Computed values

bare TiN(100), reaction [C6H5N]H* + InCp → [C6H5N]In* + CpH (InCp = (cyclopentadienyl)indium) at a full inhibitor layer of aniline (bound by aniline → C6H6N* + ½ H2; 4.5 per nm²), less one molecule per cell,, 1.78 nm² cell, gas at 10 Pa | transition-state theory on rev-vdW-DF2//r2SCAN+rVV10 (remark: not checked against measurements; with estimated vibrations) | log10 of the backward rate constant (s⁻¹) at 250 °C 5.9 | Arrhenius activation energy for product desorption into the gas phase at 250 °C 0.53 eV | log10 of the desorption rate constant of the gaseous product in s⁻¹ at 250 °C 11.6 | log10 of the reaction probability per impingement at T = 250 °C -14.0
bare Ru(0001) slab, TiBr4 adsorbed on a full inhibitor layer of butanethiol (bound by BuSH → C4H9S* + ½ H2; 5.7 per nm²), A = 1.57 nm² per cell | transition-state theory on rev-vdW-DF2//r2SCAN+rVV10 (remark: not checked against measurements; with estimated vibrations) | molecular desorption activation energy from the local Arrhenius slope at 400 °C 0.50 eV | log10(k_des/s⁻¹) for molecular desorption at 250 °C 11.9 | log10(k_des/s⁻¹) for molecular desorption at 400 °C 13.0
amorphous HfO2 with 6.7 OH per nm², reaction [C6H5O3P]H* + Hf(NMe2)4 → [C6H5O3P]Hf(NMe2)3* + HNMe2 (Hf(NMe2)4 = tetrakis(dimethylamido)hafnium) at a full inhibitor layer of phenylphosphonic acid (bound by PhPO3H2 + OH* → PC6H5O3* + H* + H2O; 3.3 per nm²), 1.19 nm² cell, gas at 10 Pa | transition-state theory on rev-vdW-DF2//r2SCAN+rVV10 (remark: not checked against measurements; from a constrained structure, not a true saddle; one patch of a glass that a learned potential made; the top may be a constrained point on the way into the layer; with estimated vibrations) | activation energy of the reaction from the adsorbed state, from the local Arrhenius slope at 250 °C 1.20 eV | log10 of the first-order rate constant for reaction of the adsorbed species, in s⁻¹, at 250 °C -1.8 | log10 of the backward rate constant (s⁻¹) at 250 °C 9.3 | log10 of the reaction probability per impingement at T = 250 °C -13.9
amorphous Si3N4 functionalized with fluorine at 4.3 atoms/nm² and NH at 4.3 groups/nm², reaction N-H* + Ru(PhEt)(Et-chd) → N-Ru(PhEt)(Et-chd·H)* (Ru(PhEt)(Et-chd) = (1-ethyl-1,4-cyclohexadiene)(ethylbenzene)ruthenium), 1.16 nm² surface unit cell, gas-phase pressure of 10 Pa | transition-state theory on ωB97M-V//r2SCAN+rVV10 (remark: r2SCAN+rVV10 missed its lab check on sticking probabilities; a lower path may exist; crowded by its periodic images; its edge-sharing tetrahedra may be unusually reactive; one patch of a glass that a learned potential made; the saddle may be that of another motion; the slab has a lower form; with estimated vibrations) | log10 of the first-order rate constant for reaction of the adsorbed species, in s⁻¹, at 250 °C -6.5